SCAN0 run on ordered Mg0.25Hg0.5Zn0.25Se (R3m) finished: calculated electronic band gap = 1.72 eV